| Formula | Theory | Total energy with respect to the rutile-type structure [meV atom⁻¹] |
|---|---|---|
| fluorite-type germanium oxide | revPBE+D3(BJ) | 652.7 |